With r2SCAN+rVV10//rev-vdW-DF2, we obtain for CH3C(C)CHC(CH)CH3* → CH3C(CH)CHC(C)CH2* + H* on Ru(10-15) (remark: not checked against measurements) a reaction energy (each species adsorbed separately) of -0.32 eV.
With r2SCAN, we obtain for an O atom (bonded to 1 In and 3 Ga; 3.09 Å from the defect) at an O vacancy holding two H (charge +2; as one H on metal and a hydroxyl; the missing O was bonded to 1 In and 2 Ga; nearest metals Ga at 1.6 Å, Ga at 2.0 Å, In at 2.6 Å, Ga at 3.2 Å and Ga at 3.3 Å) in In-Ga-Zn oxide (amorphous, 1:4:1 metal atomic ratio) (remark: not checked against measurements; a learned potential made the glass; without the cell's charged background, about 0.2 eV higher per unit of positive charge; with the core hole its sign may differ) an initial-state O 1s binding-energy shift (relative to its element's mean in the defect-free film) of 0.10 eV and an initial-state O 1s binding-energy shift (relative to the same atom without the defect) of -0.04 eV.
Calculations on cubic Ga1 Li2 Pt1 (F-43m, No. 216) (r2SCAN structure) with PBEsol yield a ballistic conductance per area (across the (001) plane) of 0.903 ×10¹⁵ S/m², a ballistic conductance per area (across the (110) plane) of 0.856 ×10¹⁵ S/m² and a ballistic conductance per area (across the (111) plane) of 0.850 ×10¹⁵ S/m².
With r2SCAN molecular dynamics, we obtain for one impact of a neutral 8 eV He atom on clean (100) surface of tungsten (incident along the normal, on a line that passes 1.63 Å from W at the top and 1.06 Å from W 1.5 Å below the top, slab at 0 K, depths below the host's highest atom, negative above it) (remark: one trajectory, not a mean) a gain in potential energy (at 0.7 fs) of 0.04 eV, a gain in potential energy (at 4 fs) of 0.16 eV, a gain in potential energy (at 7.4 fs) of 0.46 eV, a gain in potential energy (at 10.8 fs) of 1.16 eV, a gain in potential energy (at 14.6 fs) of 2.67 eV and a gain in potential energy (at 19 fs) of 4.49 eV.
Calculations on Li in solid solution in cubic Mo (molybdenum) (Im-3m, No. 229) with RPBE on r2SCAN geometries (remark: the same calculation in r2SCAN missed its lab check on differences between solutes) yield an equilibrium activation energy of diffusion by vacancies, from its most stable site of 3.97 eV.
Calculations on a Pca2_1 Hf0.5Zr0.5O2(001) ferroelectric capacitor with Rh(001) electrodes under short-circuit boundary conditions (8 cation planes thick, ordered alloy, fcc Rh strained to fit the film, abrupt single-domain model, polarization counted from cubic fluorite) with RPBE on r2SCAN+rVV10 geometries (remark: the same calculation in r2SCAN+rVV10 missed its lab check; the electrode is strained by up to 6.2%; an electrode reconstructed; includes any change in the interface's bonding) yield a change in the electron barrier on polarization switching (pointing away from the electrode minus toward it) of -0.37 eV.
Calculations on the elementary step HCO* → CH* + O* on CHC-covered Rh(111) with 4.0 preadsorbed CHC per nm² (1.01 nm² cell) with RPBE//rev-vdW-DF2 (remark: not checked against measurements; the surface itself rearranges; the layer rearranges into a lower form than its reference) yield a reaction energy (each species adsorbed separately) of -0.16 eV.
Calculations on surface-bound NO on the Si-terminated (112) plane of tetragonal-phase MoSi2 (1.24 nm² cell) with r2SCAN+rVV10//rev-vdW-DF2 (remark: not checked against measurements; the surface itself rearranges; at best metastable in rev-vdW-DF2) yield a mean adsorption energy per adsorbate (negative if bound) (6.5 per nm²) of -2.67 eV.